cubic ordered Zn0.75Cd0.25Te (space group P-43m) by vdW-DF-cx (remark: doubtful: it includes the strain energy of another functional's geometry) → enthalpy of mixing ΔH_mix from the R3m end members ZnTe and CdTe 10.19 meV/atom